DFT results

| formula | space group | method | enthalpy of formation [eV/atom] |
|---|---|---|---|
| ZnK4P2 | R-3m, No. 166 | GGA-PBE | -0.4 |
| RbCs3Br4 | Pm-3m, No. 221 | GGA-PBEsol | -1.9 |
| ReP2 | P63/mmc, No. 194 | GGA-PBE | 0.2 |
| rhombohedral copper scandium oxide | - | MACE-MPA-0 (machine-learned potential) | -2.5 |